CsCl-type AuLu, +3% biaxial strain in the (001) plane, other dimensions held / WC (remark: doubtful) / total energy per atom referenced to zero strain: 19.71 meV atom⁻¹
MgSr2Ge2O7 (space group P-42_1m), +1% uniaxial strain along [001], other dimensions held / PBEsol / electron effective mass: 0.40 mₑ